DFT results

Ga₆As₅Sb (space group Pmm2, orthorhombic); GFN1-xTB (tight binding); bulk modulus K: 57 GPa
CuHg2AlS4 (space group I-4); HSE (remark: without LO-TO splitting); highest optical phonon frequency at Γ: 433 cm-1
CuIn₂Co (space group P4/mmm, tetragonal); SevenNet-0 (machine-learned potential) (remark: not the ground state); softest optical mode frequency at q = 0 (negative if unstable): 84.08 cm-1
Hg₂Mg₂SSe₃ (space group P3m1, trigonal); MACE-MPA-0 (machine-learned potential); formation energy from the elements: -0.73 eV per atom